Simulation summary

| Formula | Space group | Functional | Computed energy band gap [eV] |
|---|---|---|---|
| TaNbO4Br2 | Amm2 | HSE06+D3 | 2.11 |
| rhombohedral magnesium zinc molybdenum nitride Mg2Zn2Mo5N9 | R3m, No. 160 | r²SCAN | 0.00 |